DFT results

compound, system, method, remark, result
"process RhI₄(g) + e⁻ → RhI₃⁺(g, rearranged) + I(g) + 2e⁻", -, PBE0-D3(BJ)//ωB97X-D3(BJ), not checked against measurements; a ground state's spin is unsure, 0 K thermochemical threshold energy 10.17 eV
α-cristobalite SiO2(101) with 4.9 single silanols per nm², "reaction O-AlMe2* + N2O → O-AlMe(OMe)* + N2 (oxidant's insertion; following O-H* + AlMe3 → O-AlMe2* + CH4; the grafted Al is bonded to one O and one OH of the surface), 1.63 nm² cell", transition-state theory on HSE06-D3(BJ)//r²SCAN+rVV10, not checked against measurements, log10(k/s⁻¹) from the adsorbed state at 300 °C -4.0; log10(k/s⁻¹) from the adsorbed state at 400 °C -1.4